Simulation summary

1. hexagonal GaN, Ge–Li complex (GeGa–LiGa), charge -1, Cs symmetry, local vibrational mode: the highest of 8, mostly of atoms other than the defect's Li: RPBE at r2SCAN's lattice (remark: may lie within the host's longitudinal optical band) ω_harm 757 cm^-1
2. gas-phase ion-pair formation e⁻ + AsH2(OEt) → AsH(OEt)⁺ + H⁻ + e⁻: PBE0-D3(BJ)//ωB97X-D3(BJ) (remark: not checked against measurements) thermochemical onset at 0 K 10.13 eV
3. α-SiO2(0001) (quartz) bearing 9.7 geminal Si-OH groups per nm², ordered monolayer of the silanetriol C11H26O4Si (O-H* + R-Si(OH)3 → O-Si(OH)2R* + H2O, R = 11-hydroxyundecyl), 3.25 × 10¹⁴ molecules/cm², 2 per cell: rev-vdW-DF2 (remark: the silanes aren't cross-linked; includes a rearrangement of the surface) number of gauche torsions along the tails, Ng 0 per cell, average number of molecule–surface bonds 1 per molecule, average distance from the adsorbate's Si to the surface O atoms it is bonded to 1.67 angstrom
4. W(NtBu)2(NMe2)2 adsorbed on amorphous InGaZnO4 with 6.9 OH per nm², coverage 0.43 per nm², intact: r2SCAN+rVV10 (remark: partly dissociated, with a bond stretched by over 18%; one small patch, and a learned potential made the glass; the surface is metastable, as it has a lower form; a bond of the surface opens) adsorbate charge state from Bader charge analysis (net charge, electron gain negative) 0.09 e, vacuum level shift upon adsorption -0.16 eV
5. gaseous WF2Cl3, name: trichlorodifluorotungsten: ωB97M-V without VV10//ωB97X-D3(BJ) (remark: not checked against measurements) isotropic static electronic polarizability 13.2 Å3
6. unsupported 8-cation-layer HfO2 (-101) slab cleaved from the monoclinic P21/c phase, under -1.5% biaxial strain, clean surfaces: one-shot HSE06 on r2SCAN+rVV10 orbitals and geometries (remark: not checked against measurements) surface energy per unit area (mean of both faces, relative to the equally strained crystal) 1.44 J m⁻², ΔE vs. unstrained bulk m-phase (P21/c) 395.5 meV per cation, E_rel of the parent bulk at equal strain (ref. unstrained bulk m-phase, P21/c) 16.3 meV per cation
7. H interstitial in amorphous Ga-Zn-O (Ga:Zn = 2:1), number of atoms: 168, sample index: 8: HSE06 (relaxed in HSE06) + transition-state theory with r2SCAN prefactors (remark: a learned potential made the glass; the activation energy is too high, to judge by measurements) log D (base 10, D in cm²/s) at 100 °C with EF pinned at the CBM and trapping in the -1 charge state -18.1, log D (base 10, D in cm²/s) at 200 °C with EF pinned at the CBM and trapping in the -1 charge state -14.7, log D (base 10, D in cm²/s) at 300 °C with EF pinned at the CBM and trapping in the -1 charge state -12.5, log D (base 10, D in cm²/s) at 400 °C with EF pinned at the CBM and trapping in the -1 charge state -10.9
8. elementary step SiClF3* + * → SiClF2* + F* on CoSi2(111) with Si termination: rev-vdW-DF2 (remark: not checked against measurements) ΔEr (each adsorbed species calculated separately) -0.48 eV
9. ScAl3 (No. 221), Mn incorporated on the Al sublattice (MnAl): DFT-PBEsol (remark: not checked against measurements) formation energy above that of the most favorable Mn site, at the Al-rich extreme where the formation energy of a native defect falls to zero 1.23 eV, formation energy above that of the most favorable Mn site, at the Sc-rich extreme where the formation energy of a native defect falls to zero 0.00 eV, defect formation energy relative to the lowest-energy Mn site, with chemical potentials halfway between their extremes 0.00 eV
10. gas-phase dissociation SiMe3(SMe) → SiMe3 + SMe: ωB97M-V//ωB97X-D3(BJ) (remark: not checked against measurements) 0 K bond dissociation energy 3.92 eV
11. HF2⁻-induced splitting of GeHF2-SiH3 (SiGe model cluster) at its Ge–Si bond under aqueous conditions, 1 M etchant, 3 more waters treated explicitly, associative channel: PBE0-D3(BJ)/SMD//B3LYP-D4 (remark: this method missed its lab check; the change with temperature is unreliable; B3LYP-D4 and ωB97M-V disagree, so the saddle may be misplaced; ωB97M-V's barriers for Ge and SiGe are far above those from measured etch rates) log10 of the reaction rate per bond in 1/s from the Eyring equation at 80 °C with 1 M etchant -11.0
12. one excess H2O in molecular or dissociated (2 OH) form in a-InGaZnO (In/Ga/Zn = 2/1/1), charge 0, as two hydroxyls, with O bonded to In at 2.14 Å, In at 2.14 Å, and O bonded to Zn at 2.06 Å, In at 2.12 Å: DFT (r2SCAN) (remark: a learned potential made the glass) highest harmonic frequency from a partial Hessian of the defect atoms only 3597 cm^-1, Bader charge averaged over those O atoms -1.28 e
13. Co + Ta system (two neutral atoms in free space), lowest-energy state found, classical scattering from the repulsive branch, as a function of c.m. collision energy: scalar-relativistic CCSD(T) (remark: not checked against measurements; less sure, as one determinant describes the pair poorly) diffusion cross section at 100 eV 3.85 Å², diffusion cross section at 300 eV 2.58 Å²
14. Al(111) with 8.2 F per nm² on its terrace, etch step *AlF2 + *F → AlF3(g) (the Al is an adatom, and takes F from the terrace), 1.10 nm² cell: r2SCAN+rVV10 (remark: other bonds change too; the saddle may be that of another motion) interatomic Al-F distance in the activated complex (bond made by the reaction) 3.16 angstrom, r‡(Al-F), shorter of two cleaved bonds 1.65 angstrom, Al–F distance at the saddle point, longer of two bonds broken by the reaction 4.56 angstrom, lower bound on the barrier's imaginary frequency along the reaction coordinate at the transition state 53 cm^-1
15. gas-phase dissociative ionization e⁻ + Hguan → CH3CHNHC(N(CH3)2)NCH(CH3)2 + CH3⁺ + 2 e⁻, parent molecule: N,N'-diisopropyl-N'',N''-dimethylguanidine: r2SCAN-D4//ωB97X-D3(BJ) thermochemical onset at 0 K 13.24 eV
16. HI on the (111) surface of molybdenum: detailed balance with unit sticking on RPBE//rev-vdW-DF2 (remark: the same calculation in rev-vdW-DF2 missed its lab check on binding energies) log₁₀ of the desorption rate coefficient in s⁻¹ at 200 °C 13.3, log₁₀ of the desorption rate coefficient in s⁻¹ at 300 °C 13.5, log₁₀ of the desorption rate coefficient in s⁻¹ at 400 °C 13.7
17. 4H-SiC, B–B complex (BC–BSi), lowest-energy configuration for each charge state: hybrid DFT (HSE06) (remark: not checked against measurements) minimum principal component of the elastic dipole tensor, charge state -1, Fermi level at the valence band maximum (positive for expansion) -4.9 eV, intermediate principal double-force moment of the defect (elastic dipole, positive = expansive), charge -1, Fermi level at the top of the valence band -2.4 eV, largest elastic dipole eigenvalue at charge -1, Fermi energy at the valence-band maximum (positive if the lattice expands) 2.0 eV
18. gaseous NbS2, name: niobium disulfide: ωB97M-V//ωB97X-D3(BJ) contribution of niobium 4d atomic orbitals to the molecular orbital holding the excess electron in the relaxed anion 77 %, contribution of sulfur 3p atomic orbitals to the molecular orbital holding the excess electron in the relaxed anion 16 %, excess-electron MO fraction outside the free atoms' occupied AO shells (optimized anion) 8 %, excess-electron orbital RMS radius (optimised anion) 1.6 angstrom
19. bare Rh(111), Si atom (bonded to N and 3 C; one of 2 alike) of intact adsorbed SiMe3(NHSiMe3), coverage 1.01 per nm²: r2SCAN ΔSCF on r2SCAN+rVV10 geometries (remark: its lab check passed, but had no case like this; at best metastable, as a reacted form is lower) Fermi-referenced Si 2p3/2 XPS binding energy calibrated to a single measured peak 100.28 eV
20. dissociation of TiCl(OH)3⁺ into TiCl(OH)2 and OH⁺ in the gas phase: ωB97M-V//ωB97X-D3(BJ) (remark: not checked against measurements) ΔE_diss(0 K) 6.75 eV
21. HfSiO4 glass, one Ne atom, bottleneck geometry for a single cell: centre to nearest atom of the empty glass 1.46 Å, ring composition 3 Hf, 4 Si and 7 O, shortest guest–glass separation Ne···O 2.32 Å: PBE0-D3(BJ) on r2SCAN+rVV10 geometries (remark: not checked against measurements; a learned potential made the glass; the top is approximate, as no saddle converged) Ea for permeation (highest transition state on the easiest route through the glass vs. the free gas) 1.38 eV, migration energy Em (deepest site to the peak of the lowest-barrier path across the glass) 1.49 eV
22. baddeleyite (ZrO2), Re incorporated on the Zr sublattice (ReZr), lowest-energy configuration for each charge state: DD-r2SCAN (remark: the supercell may bias an open shell's anisotropy; not checked against measurements) dE_f/dε_∥ ((001) biaxial strain, tension positive, charge state +1, EF = E_VBM) 116 meV/%, strain coefficient of the formation energy for uniaxial stress along [100], tension positive, charge state q = +1, EF = VBM 62 meV/%
23. Si(111) with one F bonded to every outermost Si atom, etch step (*Si)SiF3 + F2(g) → *SiF + SiF4(g) (F2 breaking the last Si-Si back bond; once the site has reacted with 2 F2), in-plane supercell area: 1.15 nm2: rev-vdW-DF2//r2SCAN+rVV10 (remark: r2SCAN+rVV10 missed its lab check on barriers; a higher saddle may lie on the way; a lower path may exist; an adsorbed atom starts beneath the surface; other bonds change too; the etchant has already bound at the start; the saddle covers only part of the step; the saddle may be that of another motion) reverse barrier height referenced to the adsorbed products 7.16 eV
24. second transition state in the aqueous cleavage of the Si-N bond of Si(OSiH3)(NH2)2-NHSiH3 (a cluster model of silicon oxynitride) by HF with H3O⁺, 3 further explicit waters, etchant at 1 mol/L, its parts already together, associative path; at this point: 2 H transfers: B3LYP-D4/C-PCM Si-N bond distance (bond to the leaving group) 1.724 angstrom, abs(ν_imag) 586 cm^-1
25. an O vacancy with added 2 F near the interface of amorphous Al2O3 on amorphous InGaZnO4, 1.5 Å into the amorphous InGaZnO4 from interface 1: DFT (r2SCAN) (remark: one site in one model; a nearby site is lower; a lower state of another sort isn't counted; a lower structure may be missing; not checked against measurements) F binding energy, positive when bound, referenced to 2 separate F_i 6.3 Å into a-InGaZnO4, EF at the VBM of a-InGaZnO4 0.67 eV, F binding energy, positive when bound, referenced to 2 separate F_i 6.3 Å into a-InGaZnO4, EF at mid-gap of a-InGaZnO4 2.23 eV
26. the gas-phase reaction ZrCp2(OtBu)2 → ZrCp2(OH)(OtBu) + Me2C=CH2: PBE0-D3(BJ) (remark: not checked against measurements) single-step barrier height in enthalpy at 298 K 245.4 kJ mol⁻¹, single-step entropy of the transition state relative to the reactants at 298 K and 1 bar -5 J/(mol K)
27. gaseous [V(vinyl)4]2: r2SCAN-D4//PBE0-D3(BJ) (remark: a ground state's spin is unsure; a species has a lower, rearranged form) relative energy of the broken-symmetry singlet (triplet = 0) 1.3 kJ mol⁻¹
28. a 2-atom Ir cluster on bare WC(0001), ending in W, lowest form found, unreacted with the surface: r2SCAN+rVV10 (remark: this method missed its lab check) Eb = [n E_adatom/slab − E_cluster/slab − (n − 1) E_slab]/n 0.01 eV, binding energy of one atom to the rest of the adsorbed cluster, relative to an isolated adatom (positive if bound) 0.03 eV, per-atom energy with the bulk metal as zero 0.23 eV, per-atom atomization energy of the supported cluster, to free atoms and the bare surface 7.35 eV
29. β-Si3N4 (No. 176), Re incorporated on the Si sublattice (ReSi), net spin moment: 1 μB for charge 0, 0 μB for charge -1: hybrid DFT (HSE06) (remark: such values missed their lab check) relaxation energy in charge state 0, from the equilibrium geometry of charge state -1 0.66 eV, SHR in charge state 0, from the geometry of charge state -1 14, effective mode energy in charge state 0, one-dimensional 0/-1 configuration coordinate 37 meV, relaxation energy in charge state -1, from the equilibrium geometry of charge state 0 0.67 eV, SHR in charge state -1, from the geometry of charge state 0 14, effective mode energy in charge state -1, one-dimensional 0/-1 configuration coordinate 38 meV
30. amorphous In-Ga-Zn oxide (In:Ga:Zn = 1:1:2), In atom (neighbours O at 2.16, 2.18, 2.18, 2.25, 2.26 and 2.31 Å; nearest metal Zn at 3.03 Å; 4.94 Å from the defect) at an O vacancy (charge +1; the missing O was bonded to 1 In and 3 Zn; nearest metals Zn at 1.9 Å, In at 1.9 Å, Zn at 2.3 Å, Zn at 2.5 Å and Zn at 3.5 Å): LAK on r2SCAN geometries (remark: a learned potential made the glass; this form is never the stable one in HSE06) spin-up minus spin-down s-electron count in the atomic PAW sphere 0.001 electrons, p-orbital spin population in the atom's PAW sphere 0.001 electrons, spin-up minus spin-down d occupation in the atom's PAW sphere 0.000 electrons
31. gaseous RuCp(allyl), name: (allyl)(cyclopentadienyl)ruthenium: ωB97M-V//ωB97X-D3(BJ) change in cation energy upon geometry optimization from the neutral structure -0.33 eV, energy change on structural relaxation of the anion after vertical electron attachment -0.33 eV
32. amorphous SiBCN with 8% H (modelled as Si28B24N54C8H10), reaction B-N + HF → B-F + H-N of one molecule with one B-N bond, at one 1.46 Å bond picked as typical, with the attacked B bonded to 3 N, and the leaving N to 1 B and 2 Si at angles of 81° and 83° to the bond, with the molecule beside it, before it reacts: r2SCAN+rVV10 (remark: the glass is a bond-switching model) QTAIM charge of the attacked B center 2.22 e, Bader charge on the leaving N atom -2.28 e, Bader charge of the molecule-derived F -0.80 e, Bader charge of the transferred hydrogen 0.71 e